First-principles data

Na3Sr2PdO6 (C2/m) | r2SCAN meta-GGA | shortest Pd–O distance: 2.02 Å | shortest Na–O distance: 2.30 Å | shortest Sr–O distance: 2.46 Å
Mn4C (Pm-3m) | r2SCAN meta-GGA | shortest Mn–C distance: 2.00 Å | NN Mn–Mn separation: 2.83 Å
TaCrPt6 (P4/mmm) | r2SCAN meta-GGA | NN Pt–Pt separation: 2.76 Å | shortest Ta–Pt distance: 2.76 Å | shortest Cr–Pt distance: 2.79 Å
Ba3Al2Si2 (Immm) | r2SCAN meta-GGA | shortest Al–Si distance: 2.55 Å | shortest Ba–Al distance: 3.51 Å
Cs2U3O8(TeO3)2 (P-1) | r2SCAN meta-GGA | shortest U–O distance: 1.81 Å | shortest Te–O distance: 1.86 Å | shortest Cs–O distance: 3.04 Å
Fe2Ni (Cmcm) | r2SCAN meta-GGA | shortest Fe–Ni distance: 2.46 Å | NN Fe–Fe separation: 2.47 Å
CaPd2GaSi (P4/nmm) | r2SCAN meta-GGA | shortest Pd–Si distance: 2.38 Å | shortest Pd–Ga distance: 2.57 Å | shortest Ca–Pd distance: 3.17 Å
YSc3P3 (P2_13) | r2SCAN meta-GGA | shortest Sc–P distance: 2.60 Å | shortest Y–P distance: 2.72 Å
C24H20N2O6 (P-1) | r2SCAN+rVV10 | shortest H–O distance: 1.01 Å | shortest C–H distance: 1.08 Å | shortest C–O distance: 1.24 Å | shortest C–N distance: 1.34 Å | NN C–C separation: 1.38 Å
U4FeGa12 (Im-3m) | r2SCAN meta-GGA | shortest Fe–Ga distance: 2.45 Å | NN Ga–Ga separation: 2.83 Å | shortest U–Ga distance: 3.03 Å
La8As3PS4 (R-3m) | r2SCAN+rVV10 | shortest La–P distance: 2.98 Å | shortest La–S distance: 3.00 Å | shortest La–As distance: 3.01 Å
Mg2Ir3PtGe4 (P-4m2) | r2SCAN meta-GGA | shortest Ir–Ge distance: 2.41 Å | shortest Pt–Ge distance: 2.48 Å | shortest Mg–Ir distance: 3.05 Å